Crystal; System; Method; Remark; Shortest Ru–H distance between the molecule and an inhibitor (Ru in the molecule, H in the inhibitor) [angstrom]; z(Ru, precursor) − z(top heavy atom, undisturbed layer) [angstrom]; net molecular charge in the adsorbed state (Bader partitioning) [e]
bare Ru(0001); "RuO4 adsorbed on a full inhibitor layer of butyltrihydroxysilane (bound by Si(nBu)(OH)3 → SiC4H11O3* + ½ H2; 5.1 per nm²), 1.57 nm² cell"; r²SCAN+rVV10; the adsorbed precursor is ionized, so this holds only at about one per cell; 2.93; 0.0; -0.53
hydroxylated monoclinic HfO2(-111) surface with 2.3 terminal and 2.3 bridging OH groups per nm²; "bis(ethylcyclopentadienyl)ruthenium adsorbed on a full inhibitor layer of aniline (bound by aniline + OH* → C6H6N* + H2O; 4.6 per nm²), less one molecule per cell,, 1.31 nm² supercell"; r²SCAN+rVV10; -; 3.01; 2.6; 0.00